Calculated properties

An erbium-on-indium substitution in cubic indium monoarsenide (F-43m) (neutral, 1e20 defects/cm³, 300 K, relaxation-time approximation) was studied in r2SCAN + T-matrix and Boltzmann transport (remark: this method missed its lab check; the host's gap nearly or wholly closes in this functional), where its ν at 50% cumulative κL equals 0.95 THz and its Λph at 50% cumulative κph equals 260 nm.

Al on In's site in ZnInGaO4 (R3m) (ordered model, neutral, 1e20 defects/cm³, 300 K, relaxation-time approximation) was studied in HSE06 (partly with r2SCAN force constants) + T-matrix and Boltzmann transport (remark: the same calculation in r2SCAN missed its lab check; the real, disordered material conducts heat much less well), where its ν at 50% cumulative κL equals 1.7 THz and its Λph at 50% cumulative κph equals 180 nm.

Within PBEsol (partly with r2SCAN force constants) + T-matrix and Boltzmann transport, La_Ga in GaAs (neutral, La relaxed off the site, 1e20 defects/cm³, 300 K, relaxation-time approximation) (remark: the same calculation in r2SCAN missed its lab check; from a small supercell, whose images affect the defect strongly) is found to have a ν at 50% cumulative κL of 1.0 THz and a Λph at 50% cumulative κph of 170 nm.

Hf_Ge in rutile GeO2 (P4_2/mnm) (neutral, 1e20 defects/cm³, 300 K, relaxation-time approximation) was studied in HSE06 (partly with r2SCAN force constants) + T-matrix and Boltzmann transport (remark: the same calculation in r2SCAN missed its lab check), where its ν at 50% cumulative κL equals 4.2 THz and its Λph at 50% cumulative κph equals 46 nm.

Ru_Si in zinc-blende GeSi (ordered model, neutral, 1e20 defects/cm³, 300 K, relaxation-time approximation) was studied in r2SCAN + T-matrix and Boltzmann transport (remark: this method missed its lab check; the real, disordered material conducts heat much less well), where its ν at 50% cumulative κL equals 1.6 THz and its Λph at 50% cumulative κph equals 660 nm.

Within r2SCAN + T-matrix and Boltzmann transport, C_i in Si (neutral, 1e20 defects/cm³, 300 K, relaxation-time approximation) (remark: this method missed its lab check; rough, as its electronic state depends on the k-points; rough, as an atom is too loosely held to be harmonic) is found to have a ν at 50% cumulative κL of 1.5 THz and a Λph at 50% cumulative κph of 960 nm.

Within r2SCAN + T-matrix and Boltzmann transport, H on N's site in wurtzite AlN (P63mc) (neutral, H relaxed off the site, like an interstitial beside a vacancy, 1e20 defects/cm³, 300 K, relaxation-time approximation) (remark: this method missed its lab check) is found to have a ν at 50% cumulative κL of 3.3 THz and a Λph at 50% cumulative κph of 290 nm.

Within PBEsol (partly with r2SCAN force constants) + T-matrix and Boltzmann transport, Sb_P in zinc-blende AlP (F-43m) (neutral, 1e20 defects/cm³, 300 K, relaxation-time approximation) (remark: the same calculation in r2SCAN missed its lab check) is found to have a ν at 50% cumulative κL of 3.3 THz and a Λph at 50% cumulative κph of 87 nm.

Within HSE06 (partly with r2SCAN force constants) + T-matrix and Boltzmann transport, Hf on In's site in zinc-blende InP (F-43m) (charge +1, no free-carrier scattering, 1e20 defects/cm³, 300 K, relaxation-time approximation) (remark: the same calculation in r2SCAN missed its lab check on dopants that give free carriers; the defect's scattering is probably a little low) is found to have a ν at 50% cumulative κL of 1.3 THz and a Λph at 50% cumulative κph of 330 nm.

In_C in zinc-blende SiC (charge +2, 3 unpaired electrons, no free-carrier scattering, 1e20 defects/cm³, 300 K, relaxation-time approximation) was studied in HSE06 (partly with r2SCAN force constants) + T-matrix and Boltzmann transport (remark: the same calculation in r2SCAN missed its lab check on dopants that give free carriers; the defect's scattering is probably a little low; leaves out scattering by the defect's spin or reorientation; may not be converged in the phonon mesh; from a small supercell, whose images affect the defect strongly), where its ν at 50% cumulative κL equals 4.5 THz and its Λph at 50% cumulative κph equals 210 nm.

Ga_Sn in cassiterite (SnO2) (charge -1, no free-carrier scattering, 1e20 defects/cm³, 300 K, relaxation-time approximation) was studied in r2SCAN + T-matrix and Boltzmann transport (remark: this method missed its lab check on dopants that give free carriers; the defect's scattering is probably a little low), where its ν at 50% cumulative κL equals 2.9 THz and its Λph at 50% cumulative κph equals 77 nm.

Within HSE06 (partly with r2SCAN force constants) + T-matrix and Boltzmann transport, Sb on Al's site in alpha-Al2O3 (R-3c) (charge +2, no free-carrier scattering, 1e20 defects/cm³, 300 K, relaxation-time approximation) (remark: the same calculation in r2SCAN missed its lab check on dopants that give free carriers; the defect's scattering is probably a little low) is found to have a ν at 50% cumulative κL of 3.9 THz and a Λph at 50% cumulative κph of 44 nm.

Zn on B's site in c-BN (charge -1, no free-carrier scattering, 1e20 defects/cm³, 300 K, relaxation-time approximation) was studied in HSE06 (partly with r2SCAN force constants) + T-matrix and Boltzmann transport (remark: the same calculation in r2SCAN missed its lab check on dopants that give free carriers; the defect's scattering is probably a little low), where its ν at 50% cumulative κL equals 11 THz and its Λph at 50% cumulative κph equals 96 nm.

Zr_Ga in GaP (charge +1, no free-carrier scattering, 1e20 defects/cm³, 300 K, relaxation-time approximation) was studied in HSE06 (partly with r2SCAN force constants) + T-matrix and Boltzmann transport (remark: the same calculation in r2SCAN missed its lab check on dopants that give free carriers; the defect's scattering is probably a little low; from a small supercell, whose images affect the defect strongly), where its ν at 50% cumulative κL equals 1.4 THz and its Λph at 50% cumulative κph equals 520 nm.

N_O in wurtzite BeO (P6_3mc) (charge -1, no free-carrier scattering, 1e20 defects/cm³, 300 K, relaxation-time approximation) was studied in HSE06 (partly with r2SCAN force constants) + T-matrix and Boltzmann transport (remark: the same calculation in r2SCAN missed its lab check on dopants that give free carriers; the defect's scattering is probably a little low; the change in the bonds probably reaches beyond the atoms calculated), where its ν at 50% cumulative κL equals 10 THz and its Λph at 50% cumulative κph equals 82 nm.

In_Ga in α-Ga2O3 (R-3c) (neutral, 1e20 defects/cm³, 300 K, relaxation-time approximation) was studied in PBEsol (partly with r2SCAN force constants) + T-matrix and Boltzmann transport (remark: the same calculation in r2SCAN missed its lab check), where its ν at 50% cumulative κL equals 2.5 THz and its Λph at 50% cumulative κph equals 62 nm.

As_Al in AlSb (neutral, 1e20 defects/cm³, 300 K, relaxation-time approximation) was studied in PBEsol (partly with r2SCAN force constants) + T-matrix and Boltzmann transport (remark: the same calculation in r2SCAN missed its lab check; from a small supercell, whose images affect the defect strongly), where its ν at 50% cumulative κL equals 1.2 THz and its Λph at 50% cumulative κph equals 160 nm.

K_In in bixbyite In2O3 (S6-symmetric In site, charge -2, no free-carrier scattering, 1e20 defects/cm³, 300 K, relaxation-time approximation) was studied in r2SCAN + T-matrix and Boltzmann transport (remark: this method missed its lab check on dopants that give free carriers; the defect's scattering is probably a little low; rough, as an atom is too loosely held to be harmonic), where its ν at 50% cumulative κL equals 1.4 THz and its Λph at 50% cumulative κph equals 120 nm.

I on C's site in C (Fd-3m) (charge +1, no free-carrier scattering, 1e20 defects/cm³, 300 K, relaxation-time approximation) was studied in PBEsol (partly with r2SCAN force constants) + T-matrix and Boltzmann transport (remark: the same calculation in r2SCAN missed its lab check on dopants that give free carriers; from a small supercell, whose images affect the defect strongly; the force constants are rough), where its ν at 50% cumulative κL equals 12 THz and its Λph at 50% cumulative κph equals 98 nm.

Y_B in cubic BAs (neutral, Y relaxed off the site, like an interstitial beside a vacancy, 1e20 defects/cm³, 300 K, relaxation-time approximation) was studied in PBEsol (partly with r2SCAN force constants) + T-matrix and Boltzmann transport (remark: the same calculation in r2SCAN missed its lab check; from a small supercell, whose images affect the defect strongly), where its ν at 50% cumulative κL equals 1.5 THz and its Λph at 50% cumulative κph equals 1100 nm.

Fe_Ga in GaN (charge +1, 4 unpaired electrons, no free-carrier scattering, 1e20 defects/cm³, 300 K, relaxation-time approximation) was studied in r2SCAN + T-matrix and Boltzmann transport (remark: this method missed its lab check on dopants that give free carriers; the defect's scattering is probably a little low; leaves out scattering by the defect's spin or reorientation; sensitive to a small gap between the defect's levels), where its ν at 50% cumulative κL equals 2.5 THz and its Λph at 50% cumulative κph equals 420 nm.

Within HSE06 (partly with r2SCAN force constants) + T-matrix and Boltzmann transport, a vacancy on O's site in monoclinic HfO2 (P21/c) (threefold O site, neutral, 1e20 defects/cm³, 300 K, relaxation-time approximation) (remark: the same calculation in r2SCAN missed its lab check; the host's anharmonic force constants fit less well than usual; a lower structure may have been missed; this charge state may not be the stable one) is found to have a ν at 50% cumulative κL of 2.2 THz and a Λph at 50% cumulative κph of 38 nm.

Sb_In in InN (charge +2, no free-carrier scattering, 1e20 defects/cm³, 300 K, relaxation-time approximation) was studied in PBEsol (partly with r2SCAN force constants) + T-matrix and Boltzmann transport (remark: the same calculation in r2SCAN missed its lab check on dopants that give free carriers; the defect's scattering is probably a little low; the host's gap nearly or wholly closes in this functional), where its ν at 50% cumulative κL equals 1.9 THz and its Λph at 50% cumulative κph equals 270 nm.

Sb_Al in AlAs (charge +2, no free-carrier scattering, 1e20 defects/cm³, 300 K, relaxation-time approximation) was studied in r2SCAN + T-matrix and Boltzmann transport (remark: this method missed its lab check on dopants that give free carriers; the defect's scattering is probably a little low), where its ν at 50% cumulative κL equals 1.7 THz and its Λph at 50% cumulative κph equals 190 nm.